SnZn2O4 (#91), point defect Ti(Zn), 4a site, 6-fold coordinated by O, average neighbour distance 2.13 Å, with elemental reservoirs | r²SCAN with HSE06 band edges (remark: not checked against measurements) | formation energy with Fermi level in mid gap -5.68 eV | most stable charge with Fermi level in mid gap 2 e
clean GaSb(110) surface, etch step *SbH + HCl(g) → Cl (on 1 Ga) + *SbH-H (HCl splitting its H-Cl bond; once the site has reacted with 1 HCl), cell area 1.58 nm² | r²SCAN+rVV10 | length of the new Sb-H bond in the product 1.75 Å
amorphous oxide of Ga and Zn in the atomic ratio 1:1, Ga atom (with a share of the trapped electrons; neighbours O at 1.86, 1.90 and 1.94 Å; nearest metal Ga at 2.49 Å; 3.08 Å from the defect) at interstitial H (charge -1; as a hydroxyl; nearest metals Ga at 2.5 Å, Zn at 2.6 Å, Zn at 2.8 Å, Zn at 2.8 Å and Ga at 3.1 Å) | LAK on r²SCAN geometries (remark: such values missed their lab check; a learned potential made the glass; metals trap two of the electrons; includes a lasting rearrangement of the glass; the sign means little, as η is near 1) | quadrupole coupling C_Q of ⁷¹Ga 16.0 MHz | field-gradient asymmetry η 0.91
MgZnSe2 (P-4m2), Ge on Se's site, an ordered alloy | hybrid DFT (HSE06) (remark: this charge state isn't settled) | distance from the Ge atom to its nearest neighbour, Zn (charge 0) 2.42 Å | displacement of the Ge atom from the lattice site (charge 0) 0.20 Å
amorphous oxide of In and Ga in the atomic ratio 3:1, O atom (bonded to 4 In; to 3 In without the defect; 3.58 Å from the defect) at interstitial H (charge -1; as a hydroxyl; nearest metals In at 2.6 Å, In at 2.6 Å, In at 2.9 Å, In at 3.2 Å and In at 3.5 Å) | HSE06 on r²SCAN geometries (remark: such values missed their lab check; a learned potential made the glass; metals trap two of the electrons, and in HSE06 such forms are almost never as stable as charge +1) | quadrupole coupling C_Q of ¹⁷O 1.66 MHz
beta-Ga2O3, Be(Ga)-C(O) pair, charge 0, spin 1/2, on the Ga site with 4 O at a mean 1.84 Å and the O site with 3 Ga at a mean 1.87 Å, about C1 symmetry, nucleus: O with 1 C at 1.47 Å and 3 Ga at 1.99 to 2.23 Å, 1.47 Å from the atom with the most spin | hybrid DFT (HSE06) (remark: this charge is never the stable one) | principal ¹⁷O hyperfine value (smallest in size) 0.55 MHz | principal ¹⁷O hyperfine value (middle in size) 2.48 MHz | principal ¹⁷O hyperfine value (largest in size) -25.7 MHz | core-polarization part of the isotropic ¹⁷O hyperfine coupling 5.44 MHz
a Ga vacancy near the interface of SiO2 on the polar faces of GaN, 1.2 Å into the GaN from interface 2, the N face, (000-1), of GaN against SiO2, at a site bonded to 4 N | HISS (remark: one site in one model; a metastable level in HSE06; the defect moves or rebonds away from this site; the same calculation in HSE06 missed its lab check) | transition level above valence band of GaN (-1/-2) 2.16 eV
Ru(0001) with a quarter monolayer of atomic oxygen adsorbed at hcp hollows in a (2×2) arrangement, C atom (bonded to 3 H and O; one of 3 alike) of intact adsorbed Si(nPr)(OMe)3, surface coverage 0.57 nm⁻² | PBEsol ΔSCF on r²SCAN+rVV10 geometries (remark: not checked against measurements) | core-level C 1s binding-energy shift (relative to C bonded to 3 H and O in gaseous Si(nPr)(OMe)3, a mean over 3 such atoms, after adding the adsorbate-free surface's work function) -0.70 eV
CoSi2 (#225), beryllium diffusing by the vacancy mechanism, Si-site substitutional–vacancy pair, vacancy also on the Si site | DFT (r2SCAN) | Bader charge of Be (at the transition state) 1.54 e | magnetic moment of Be (at the transition state) 0 μB | relaxation volume (at the transition state) -6.5 Å³ | shortest Be-Co distance (at the transition state) 2.24 Å | shortest Be-Si distance (at the transition state) 2.48 Å
Co at the Σ9 (221)[1-10] symmetric tilt boundary in face-centred cubic Ir, 1.13 solutes per nm² of boundary | DFT (r2SCAN) (remark: this method missed its lab check) | segregation energy from its most stable site in bulk Ir (negative if bound) (most stable site) -0.11 eV
amorphous InGaZnO4 with 6.9 OH per nm², Sn atom (in C2H7OSn; bonded to O and 2 C, and to O of the surface) of the adsorbed product of the step O-SnMe3* + H2O → O-SnMe2(OH)* + CH4 (earlier: SnMe4 binds at O-H and loses Me as CH4), coverage 0.86 per nm² | PBEsol ΔSCF on r²SCAN+rVV10 geometries (remark: its lab check passed, but had no case like this; one small patch, and a learned potential made the glass; the surface is metastable, as it has a lower form; its calibration, in a metal, may not carry over; the product may have lower forms) | core-level Sn 3d5/2 binding energy (from the vacuum level of the adsorbate-free surface, calibrated to one measured line) 491.59 eV
intermediate formed when MoO2I2 undergoes gas-phase ligand exchange with BCl3 to yield MoO2ClI and BCl2I, spin multiplicity 1, containing both the breaking and the forming bonds | r²SCAN-D4//ωB97X-D3(BJ) (remark: not checked against measurements) | enthalpy at 298 K relative to the separated reactants 49.5 kJ/mol
a-InGaZnO (In:Ga:Zn = 2:3:1), Ga atom (bonded to 4 O; 3.43 Å from the defect) at an O vacancy holding two H (charge +2; as one H on metal and a hydroxyl; the missing O was bonded to 1 In, 2 Ga and 1 Zn; nearest metals Ga at 1.8 Å, Ga at 2.3 Å, In at 2.4 Å, Zn at 2.8 Å and Ga at 3.4 Å) | HSE06 on r²SCAN geometries (remark: such values missed their lab check; a learned potential made the glass) | quadrupole coupling C_Q of ⁷¹Ga -13.5 MHz
wurtzite GaN, point defect Ag(Ga), charge +1, spin 3/2, about C3v symmetry, nucleus: N with 3 Ga at 1.95 to 1.96 Å and 1 Ag at 2.14 Å, 2.14 Å from the atom with the most spin, mean of 4 alike | PBEsol on HSE06 geometries | isotropic ¹⁴N hyperfine coupling a 5.42 MHz | axial ¹⁴N hyperfine coupling b (A∥ = a + 2b) 4.90 MHz | quadrupole coupling eQVzz/h of ¹⁴N 1.52 MHz | net spin on the atom (in its Voronoi cell) 0.400 electrons
monoclinic ZrO2, Ca(Zr)-Ta(Zr) pair, charge -2, spin 1/2, about C1 symmetry, nucleus: Ta with 7 O at 1.97 to 2.25 Å, part of the defect and with the most spin | r²SCAN on HSE06 geometries | net spin on the atom (in its Voronoi cell) 0.572 electrons
α-cristobalite SiO2(101) with 4.9 single silanols per nm², reaction O-SnI3* + H2O → O-SnI2(OH)* + HI (co-reactant's ligand exchange; following O-H* + SnI4 → O-SnI3* + HI; the grafted Sn is bonded to one O of the surface), 1.63 nm² cell | HSE06-D3(BJ)//r²SCAN+rVV10 (remark: not checked against measurements) | adsorption energy before reaction (negative if bound) -0.75 eV | reaction energy (from the separated reactants to the separated products) 0.83 eV | reaction energy (from the separated reactants to the adsorbed products, before desorption) 0.30 eV | desorption energy of the gaseous product 0.54 eV
gaseous PH2Br, name: bromophosphine | binary-encounter-Bethe (BEB) theory on Hartree-Fock orbitals with an ωB97M-V threshold (remark: this method missed its lab check) | peak total electron-impact ionization cross section 8.36 Å²
bare W(110), N atom (bonded to 2 C and Hf, and to W of the surface) of intact adsorbed HfCp(NMe2)3, coverage 0.88 per nm² | r²SCAN on r²SCAN+rVV10 geometries (remark: partly dissociated, with a bond stretched by over 18%) | Bader charge of N (ground state) -1.28 e | Bader charge of N (with the core hole, counting its charge) -1.21 e | adsorbate's gain of Bader electrons with the core hole (which overstates the charge transfer) 0.62
elementary step AlH(CH3)2* → AlH(CH3)* + CH3* on the Al/Rh termination of RhAl(110) in the presence of 15.8 preadsorbed Rh atoms/nm², supercell area of 1.01 nm² | rev-vdW-DF2 (remark: this method missed its lab check on clean surfaces' barriers; the barrier may be far too high, as the top wasn't joined to the reactant; no saddle, as the path falls straight to the products) | energy of the proposed path's top relative to the gas-phase reactant -2.92 eV
Ni2Al3 (P-3m1), Sb migration by the vacancy mechanism, starting from Sb on Ni's site and a vacancy of Ni, whose lowest pair has Sb moved to Al's site | DFT (r2SCAN) | magnetic moment of Sb (at the transition state) 0 μB | relaxation volume (at the transition state) 17.9 Å³ | shortest Sb-Ni distance (at the transition state) 2.64 Å | shortest Sb-Al distance (at the transition state) 2.79 Å
In2O3 in the amorphous state, O atom (bonded to 4 In; 3.00 Å from the defect) at an O vacancy with one H 2.6 Å away (charge -1; as H on metal; the missing O was bonded to 4 In; the metals nearest to the vacant site are In at 1.8 Å, In at 2.1 Å, In at 2.3 Å, In at 3.0 Å and In at 3.9 Å) | LAK on r²SCAN geometries (remark: such values missed their lab check; a learned potential made the glass; it may ionize in a larger cell; metals trap two of the electrons, and in HSE06 such forms are almost never as stable as charge +1) | quadrupole coupling C_Q of ¹⁷O 3.73 MHz
reaction ScCp2Cl* → ScCpCl* + (Cp)* on Al/Sc-terminated Al3Sc(111) precovered with 10.3 Sc per nm², supercell area of 2.03 nm² | r²SCAN+rVV10//rev-vdW-DF2 (remark: the same calculation in rev-vdW-DF2 missed its lab check on clean surfaces' barriers; may include the slab's own magnetism; the program warned about an electronic state; DFT didn't follow the whole path) | energy of the transition state relative to the gas-phase reactant -2.92 eV
rutile cell of 12 TiO2 formula units in which 2 Mg and 4 Sb occupy Ti sites, lowest arrangement found, stress-free, space group Pmmn, the ideal rutile cell's axes a ≤ b | r²SCAN+rVV10 (remark: not checked against measurements) | lattice constant a 4.623 Å | lattice constant b 4.623 Å | lattice constant c 3.043 Å | volume per formula unit 32.52 Å³ | largest deviation of a cell angle from 90° 0.5 degrees
As dangling-bond defect (Ga2In back-bonded) in the near-interface region of the Al2O3/In0.5Ga0.5As(110) stack, 1.0 Å into the In0.5Ga0.5As from interface 1, the upper (110) face of In0.5Ga0.5As against Al2O3, total charge 0, reaction: As• + H2O → As-OH + H | HISS (remark: one path at one site in one model; the released atom ends up bonded, not free; an end point may not be fully relaxed; more than one step, with one saddle converged; the path dips below its start; not checked against measurements) | forward barrier 1.78 eV